Calculated properties

Rb2LuScS4 in P-3m1 by SCAN+rVV10 → formation enthalpy -2.1 eV atom⁻¹
Cd₃Be₂S₄Se in R3m by MACE-MPA-0 (machine-learned potential) → formation enthalpy -0.6 eV atom⁻¹
PbGe₂Si₅ in R3m by optB86b-vdW (remark: doubtful: it includes the strain energy of another functional's geometry) → formation enthalpy 0.2 eV atom⁻¹
BaCu₂P₂ in P4/nmm by PET-OMat-S (machine-learned potential) → formation enthalpy -0.5 eV atom⁻¹
Cd₂Zn₄S₃Te₃ in P3m1 by PBEsol → formation enthalpy -0.5 eV atom⁻¹
TaW3Ru2 in Cmm2 by r2SCAN+SOC → formation enthalpy 0.1 eV atom⁻¹
ScNiAl in P63/mmc by WC (remark: doubtful: it includes the strain energy of another functional's geometry) → formation enthalpy -0.6 eV atom⁻¹
LaCoCu₂ in R3m by BLYP → formation enthalpy -0.2 eV atom⁻¹
MnPt7 in Fm-3m by r2SCAN (remark: not the ground state) → formation enthalpy -0.3 eV atom⁻¹
WNi₃Zn₂ in P4/mmm by r2SCAN → formation enthalpy -0.1 eV atom⁻¹
YCd₂BiO₆ in R3 by AM05 (remark: doubtful: it includes the strain energy of another functional's geometry) → formation enthalpy -1.6 eV atom⁻¹
Sn3Ge3S3Te2Se in Cm by WC (remark: doubtful: it includes the strain energy of another functional's geometry) → formation enthalpy -0.3 eV atom⁻¹
Ga₂Al₃P₂N₃ in R3m by PET-MAD-S 1.6 (machine-learned potential) → formation enthalpy -0.7 eV atom⁻¹
Sc₂Rh₂Zn in Immm by r2SCAN+rVV10 (remark: doubtful: it includes the strain energy of another functional's geometry) → formation enthalpy -0.8 eV atom⁻¹
MgCdZn3S5 in R3m by PBEsol+D3(BJ) (remark: doubtful: it includes the strain energy of another functional's geometry) → formation enthalpy -0.9 eV atom⁻¹
Sn2HfSiO8 in Cmmm by rMS-RPBEl (remark: doubtful: it includes the strain energy of another functional's geometry) → formation enthalpy -2.1 eV atom⁻¹
potassium thiogallate (KGaS₂) in I4/mcm by PBEsol → formation enthalpy -1.0 eV atom⁻¹
Ni₃Al₂Sn in P3̄m1 by MACE-MPA-0 (machine-learned potential) → formation enthalpy -0.4 eV atom⁻¹
BaCa₃Pd in I4mm by HSE06 → formation enthalpy -0.3 eV atom⁻¹
Ti4C5 in I4/m by HSE06 → formation enthalpy -0.1 eV atom⁻¹
Zn2SnSe2S2 in C2 by r2SCAN → formation enthalpy -0.7 eV atom⁻¹
CsMgP in P4/nmm by r2SCAN → formation enthalpy -0.8 eV atom⁻¹
TiVMo₆ in P4/mmm by PET-MAD-S 1.6 (machine-learned potential) → formation enthalpy -0.1 eV atom⁻¹
FePdP in P4/nmm by HSE06 (remark: doubtful) → formation enthalpy -0.4 eV atom⁻¹